DFT results

Q: What does r2SCAN meta-GGA give for Cu substituting for Ta in amorphous Ta4N (mean over sites) (remark: not checked against measurements; a learned potential made the glass; sites were chosen for an easy hop of the host's atom)?
A: The binding energy to a neighbouring Ta vacancy (positive if they attract) is 0.01 eV and the activation energy of the vacancy hop relative to Ta's own (barrier difference less binding) is -0.21 eV.